BaLa2Ag3 [P4/mmm, tetragonal] / DFT-HSE06 / DOS within ~0.2 eV of E_F: 0.765 states/eV per atom / Hill shear modulus: 16.14 GPa / E_VRH: 42.39 GPa / c11: 54.54 GPa / c12: 28.33 GPa / c13: 28.29 GPa
Ti2Cu3 [C2/m, monoclinic], in the unit cell of Ti2Pd3 / DFT-PBEsol / DOS within ~0.2 eV of E_F: 1.229 states/eV per atom
Ti3Nb3Pt2 [Pmm2, orthorhombic] / DFT-HSE06 / calculated band gap E_g: 0.0 eV
LiZnH3 [R-3c, rhombohedral] / optB88-vdW / formation enthalpy: -0.1 eV/atom
TaTiSi [Cmcm, orthorhombic] / PBEsol+DMFT / largest paramagnetic-state d-shell local moment at long times: 0.190 μ_B / maximum short-time (τ = 0) d-shell moment: 1.614 μ_B / quasiparticle mass enhancement 1/Z: 1.119
Cd3BAsO3 [P63/mmc, hexagonal] / r2SCAN50 / calculated band gap E_g: 1.8 eV
zinc-blende magnesium telluride, biaxial ε_∥ = +1.6%, (001) plane / PET-OMat-S (machine-learned potential) / lattice thermal conductivity at 300 K, averaged over x, y and z: 16.10 W/(m·K) / in-plane (⊥ c) lattice thermal conductivity at 300 K: 16.50 W/(m·K) / lattice thermal conductivity in the c direction at 300 K: 15.31 W/(m·K) / direction-averaged lattice contribution to the thermal conductivity at 300 K with every element isotopically pure: 16.77 W/(m·K)
ZrRuZn2 [P4/mmm, tetragonal] / DFT-r2SCAN / formation enthalpy: -0.3 eV/atom
HgB2C8N8 [P-3m1, trigonal], biaxial ε_∥ = +3%, (0001) plane / r2SCAN+D3(BJ) / volume: 17 A^3/atom
Ag3RbS2 [P-4m2, tetragonal], at 0.5 GPa / DFT-PBEsol / lowest Γ-point phonon frequency excluding acoustic modes (imaginary reported as negative): -74.51 cm-1
LaSc2Zn [P4/mmm, tetragonal] / SevenNet-l3i5 (machine-learned potential) / c44: 20.99 GPa / ν_VRH: 0.315 / longitudinal wave velocity of the polycrystalline aggregate: 3.816 km s⁻¹ / transverse sound velocity v_t of the polycrystalline aggregate: 1.982 km s⁻¹ / Debye temperature (elastic): 226.8 K
Ag2LaSi2 [P4/mmm] / DFT-r2SCAN / bulk resistivity at room temperature: 15 μΩ cm
B-type yttria / SevenNet-0+D3(BJ) (machine-learned potential) / lowest Γ-point phonon frequency excluding acoustic modes (imaginary reported as negative): 87.69 cm-1
Ga2AlP2N [Imm2, orthorhombic] / DFT-r2SCAN / volume: 17 A^3/atom
SrV2PdS8 [P-3] / DFT-r2SCAN / formation enthalpy: -0.9 eV/atom
ordered Mg0.4Cd0.2Zn0.4Te [Imm2, orthorhombic] / PET-OMat-S (machine-learned potential) (remark: without LO-TO splitting) / highest-frequency Γ mode without LO–TO splitting: 283 cm-1